Computed values

C10H15N3O4 [Pc]
functional: r2SCAN+rVV10
CBM effective mass: 4.40 m_0

BaNbF6 [R-3m]
functional: DFT-r2SCAN
CBM effective mass: 30.00 m_0

Ac2SiBr2 [P-3m1]
functional: r2SCAN+rVV10
CBM effective mass: 0.38 m_0

K2MoO3(C2O4)·H2O [P21/c, #14]
functional: r2SCAN+U+rVV10
CBM effective mass: 2.80 m_0

K2AgMgF6 [P4/mmm]
functional: DFT-r2SCAN
CBM effective mass: 0.52 m_0

Li3Zr4F19 [P-1, #2]
functional: DFT-r2SCAN
CBM effective mass: 46.00 m_0

CrF3 [R-3c, #167]
functional: r2SCAN+U
CBM effective mass: 1.80 m_0

Cu2MnSnSeS3 [Cm, #8]
functional: DFT-r2SCAN
CBM effective mass: 0.21 m_0

CeAgNSe [P4/nmm, #129]
functional: DFT-r2SCAN
CBM effective mass: 7.40 m_0

Ag2S2O7 [P-1, #2]
functional: DFT-r2SCAN
CBM effective mass: 0.51 m_0

CaAgTeF [P4/nmm, #129]
functional: DFT-r2SCAN
CBM effective mass: 0.29 m_0

BaGaAs [Cm]
functional: r2SCAN+rVV10
CBM effective mass: 0.61 m_0

TlAlVF6 [Imma, #74]
functional: r2SCAN+U
CBM effective mass: 1.60 m_0

Sr2BiScO6 [P21/c, #14]
functional: DFT-r2SCAN
CBM effective mass: 0.69 m_0

TiICl2 [Amm2, #38]
functional: r2SCAN+U+rVV10
CBM effective mass: 9.30 m_0

AlSe [R-3m, #166]
functional: r2SCAN+rVV10
CBM effective mass: 0.45 m_0